First-principles data

trigonal Hf6C (No. 162), B_C, 1 out of 4 by r²SCAN -> ΔE_sub 1.55 eV
rhombohedral Hf3N (No. 167), Zr_Hf, 1 out of 24 by optB88-vdW (remark: doubtful: it includes the strain energy of another functional's geometry) -> ΔE_sub 0.09 eV